Simulation summary

According to PBEsol, Ac3MgIr (Cmcm) has a density of 8.31 g/cm³, an energy above competing phases of 56 meV/atom and a states at Fermi level of 0.85 per eV per atom.

At the r²SCAN level, Be7H12F2 (P3_2) shows a formation energy of -0.54 eV per atom.

At the r²SCAN level, Mn3Ga7 (C2/m) shows a formation energy of -0.02 eV per atom.

According to a search for surface states (r2SCAN), SrCu2GeSe2S2 (P3121) has a calculated part of the gap that surface states fill of 0.01 eV, a calculated reach of filled surface states into the gap of 0.01 eV and a calculated reach of empty surface states into the gap of 0.00 eV.

According to PET-MAD, on structures that it relaxed and DFT didn't, a (001)-oriented WAl3 surface (C2/m) (remark: on (001), with the saddle 0.02 eV below the gas) has a barrier to splitting gaseous CO by a learned potential, which relaxed the structures of 0.00 eV.

According to r²SCAN, the (131) surface of Ta2VC3 (C2/m) has a surface energy of 1.57 J/m².

According to r2SCAN+rVV10, Rb4NaVWO4F8 (Pmm2) has a density of 4.49 g/cm³, an energy above competing phases of 19 meV/atom and a cohesive energy of 4.83 eV/atom.

At the r2SCAN+rVV10 level, KAl2O2N (Amm2) shows a formation energy of -2.31 eV per atom.

According to r²SCAN, CsTl2Bi2Ta3O12 (R-3m) has a formation energy of -2.20 eV per atom.

At the r2SCAN+rVV10 level, kesterite Ag2CdSnS4 shows a net magnetic moment of 0.00 μB per atom.

At the r2SCAN+rVV10 level, Gd2W4O15 (P2_1/c) shows a volume of 15.9 Å³ per atom.

At the r²SCAN level, Sc2Zr2GeS8 (C2/m) shows a formation energy of -1.67 eV per atom.

According to HSE06, Li2Cu2Mg2PH4Cl9 (P1) has a calculated least direct gap of 4.49 eV.

According to r²SCAN, RePt7 (Fm-3m) has a density of 21.14 g/cm³, a cohesive energy of 5.87 eV/atom and a states at Fermi level of 1.27 per eV per atom.

According to HSE06, CsNdTe2 (R-3m) has a density of 5.26 g/cm³ and an energy above competing phases of -85 meV/atom.

At the HSE06 level, Hf2V6O19 (I4/m) shows a volume of 17.6 Å³ per atom.